Simulation summary

Compound  Symmetry  Case  Functional  Remark  Isotropic component of the ⁹¹Zr hyperfine tensor [MHz]
monoclinic ZrO2  P21/c  Y on Zr's site next to a vacancy of O, charge 0, spin 1/2, on the O site with 3 Zr at a mean 2.09 Å, about C1 symmetry, nucleus: Zr with 6 O at 2.04 to 2.26 Å, with the most spin  HSE06  hardly checked against measurements for such a metal; much of the isotropic part may be the PAW potential's error; the isotropic part is numerically unsure by about 3 MHz; the orbital term is left out, and may be large; the isotropic part lacks core polarization  -87.1
HfZrO4 (HZO)  Pc, monoclinic  C-Mg pair (C_O–Mg_Hf), polar orthorhombic phase, Hf and Zr in alternate (001) planes, charge -1, spin 1/2, on the O site with 2 Hf and 1 Zr at a mean 2.11 Å, about C1 symmetry, nucleus: Zr with 7 O at 2.02 to 2.28 Å and 1 C at 2.54 Å, 2.54 Å from the atom with the most spin  r²SCAN on HSE06 geometries  the isotropic part is numerically unsure by about 3 MHz; the isotropic part lacks core polarization; in a test radical the isotropic part was over 25% off the all-electron value  8.18